Calculated properties

Formula, Case, Method, Average indium–chlorine bond length [Å], ⟨r(In–OH2)⟩ [Å], Number of H-bonds donated to outer-shell waters, H-bond count with outer waters (solute as acceptor)
monocation [InCl2(H2O)4]⁺ in water solution, "octahedral, singlet", B3LYP-D4/C-PCM with 12 explicit outer waters, 2.492, 2.236, 8, 3